First-principles data

| Formula | Case | Functional | Remark | Result |
|---|---|---|---|---|
| OH-terminated m-HfO2(-111) (terminal OH: 2.3 nm⁻², bridging OH: 2.3 nm⁻²) | surface Hf atom (bonded to 6 O, and to N of the adsorbate; 1.5 Å below the adsorbate-free surface's top heavy atom; one of 2 alike) beside the adsorbed product of the step O-Hf(NEtMe)3* + O → O-Hf(NEtMe)2(NMeCHMe)* + OH (earlier: Hf(NEtMe)4 binds at O-H and loses NEtMe as HNEtMe), coverage 0.76 per nm² | r2SCAN ΔSCF on r2SCAN+rVV10 geometries | its lab check passed, but had no case like this; the product may have lower forms; less sure, as electrons probably drifted into a level that the hole pulls down; less sure for a transition metal in a compound | Hf 4f7/2 core-level shift with respect to the substrate line -0.17 eV; final-state contribution to the Hf 4f7/2 core-level shift relative to the substrate peak -0.22 eV |
| (-111)-oriented monoclinic ZrO2 after surface hydroxylation (4.5 × 10¹⁴ OH/cm² in bridging sites) | Hf atom (bonded to 4 Br, and to 2 O of the surface) of intact adsorbed HfBr4, coverage 0.75 per nm² | r2SCAN ΔSCF on r2SCAN+rVV10 geometries | not checked against measurements; a bond of the surface opens; less sure for a transition metal in a compound | Hf 4f7/2 binding energy shift relative to Hf bonded to 4 Br in gas-phase HfBr4 -2.30 eV; Hf 4f7/2 initial-state shift vs. Hf bound to 4 Br in HfBr4(g) -1.27 eV; core-hole screening part of the Hf 4f7/2 CLS relative to Hf coordinated to 4 Br in an isolated HfBr4 molecule -1.03 eV |
| clean anatase TiO2(101) | Hf atom (bonded to 4 I, and to 2 O of the surface) of intact adsorbed HfI4, coverage 0.86 per nm² | PBEsol ΔSCF on r2SCAN+rVV10 geometries | not checked against measurements; less sure for a transition metal in a compound | Hf 4f7/2 binding energy shift relative to Hf bonded to 4 I in gas-phase HfI4 -1.27 eV |